Computed values

With HSE06, we obtain for tetragonal ErFe2Si2 [No. 139] ((001) biaxial strain, ε = +1%) a total magnetic moment per atom of 0.99 μ_B/atom. Calculations on monoclinic indium antimony telluride [No. 12] with GGA-PBEsol yield a density of states within about 0.4 eV of the Fermi energy of 0.328 states/eV per atom.